Computed values

L21 NbRu₂Al, (110)-oriented surface, film thickness 6.6 Å by PET-OMat-S (machine-learned potential) -> surface energy 2.53 J/m2
Hg₅Se₂Te₃ (space group R3m, #160), (11-20)-oriented surface, film thickness 4.6 Å by PET-MAD-S 1.6 (machine-learned potential) -> surface energy 0.15 J/m2
Hg₂SeTe (space group Pmc2₁, #26), (110)-oriented surface, film thickness 7.8 Å by PBE+D3(BJ) -> surface energy 0.23 J/m2
BaSrHfZrO₆ (space group I-4, #82), (100)-oriented surface, film thickness 8.8 Å by DFT (PBE) -> surface energy 1.11 J/m2
RuRh (space group C2, #5), (100)-oriented surface, film thickness 5.7 Å by r2SCAN meta-GGA (remark: doubtful: it includes the strain energy of another functional's geometry) -> surface energy 2.86 J/m2
BaZnAsF (space group P4/nmm), (100) surface, 6.3 Å film by DFT (PBE) (remark: doubtful: it includes the strain energy of another functional's geometry) -> surface energy 0.58 J/m2
InGaSb₂ (space group Cm, #8), (010)-oriented surface, film thickness 11.4 Å by DFT (PBEsol) -> surface energy 0.41 J/m2
ZrW₂TiC₄ (space group C2/m, #12), (010)-oriented surface, film thickness 4.7 Å by PET-OMAD-S (machine-learned potential) -> surface energy 3.28 J/m2